When CaGeO3 [I41/a] is calculated with the study of doping limits (r2SCAN, against HSE06's band edges), the n-type doping limit below the conduction-band bottom is 0.24 eV and the p-type doping limit above the valence-band top is 1.91 eV.
When K₂TaNbO₆ [Amm2] is calculated with the study of doping limits (r2SCAN, against HSE06's band edges), the n-type doping limit below the conduction-band bottom is -0.97 eV.
When Sn7Ge3O20 [P2/c] is calculated with the study of doping limits (r2SCAN, against HSE06's band edges), the n-type doping limit below the conduction-band bottom is -2.00 eV and the p-type doping limit above the valence-band top is 1.25 eV.
We ran the study of doping limits (r2SCAN, against HSE06's band edges) on CaBi₂O₄ [C2/c] and found that its n-type doping limit below the conduction-band bottom is 0.77 eV and its p-type doping limit above the valence-band top is 1.42 eV.
We ran the study of doping limits (r2SCAN, against HSE06's band edges) on AgAuAl2O4 [P2/m] and found that its n-type doping limit below the conduction-band bottom is 1.09 eV.
When RbInTe₂ [I4/mcm] is calculated with the study of doping limits (r2SCAN+rVV10, against HSE06's band edges), the n-type doping limit below the conduction-band bottom is -0.39 eV.
We ran the study of doping limits (r2SCAN, against HSE06's band edges) on Cu₂HgGeSe₂S₂ [C2] and found that its n-type doping limit below the conduction-band bottom is 0.12 eV and its p-type doping limit above the valence-band top is 0.02 eV.
We ran the study of doping limits (r2SCAN, against HSE06's band edges) on MgZn₂O₃ [P2₁/c] and found that its n-type doping limit below the conduction-band bottom is -1.27 eV and its p-type doping limit above the valence-band top is 0.44 eV.
We ran the study of doping limits (r2SCAN, against HSE06's band edges) on orthorhombic NbO(PO4) [Pnma] and found that its n-type doping limit below the conduction-band bottom is -0.55 eV.
When Ge₂SeS [P2₁/m] is calculated with the study of doping limits (r2SCAN+rVV10, against HSE06's band edges), the n-type doping limit below the conduction-band bottom is 0.62 eV.
We ran the study of doping limits (r2SCAN, against HSE06's band edges) on Zn₂Al₂S₅ [P2₁] and found that its n-type doping limit below the conduction-band bottom is 1.19 eV and its p-type doping limit above the valence-band top is 1.25 eV.
When LiAg₃Mg₄Zn₄Al₄O₁₆ [P1] is calculated with the study of doping limits (r2SCAN, against HSE06's band edges), the n-type doping limit below the conduction-band bottom is 1.06 eV, the p-type doping limit above the valence-band top is 1.07 eV and the lower doping limit is 1.06 eV.
We ran the study of doping limits (r2SCAN, against HSE06's band edges) on BaSr3O4 [Pm-3m] and found that its n-type doping limit below the conduction-band bottom is 0.04 eV, its p-type doping limit above the valence-band top is 0.00 eV and its lower doping limit is 0.00 eV.
When Tb3InSe6 [Pnnm] is calculated with the study of doping limits (r2SCAN, against HSE06's band edges), the n-type doping limit below the conduction-band bottom is 0.06 eV.
We ran the study of doping limits (r2SCAN, against HSE06's band edges) on Ge2Si [Imma] and found that its n-type doping limit below the conduction-band bottom is -0.57 eV and its p-type doping limit above the valence-band top is -1.66 eV.
We ran the study of doping limits (r2SCAN, against HSE06's band edges) on 4H-GaN and found that its n-type doping limit below the conduction-band bottom is -1.36 eV and its p-type doping limit above the valence-band top is 0.14 eV.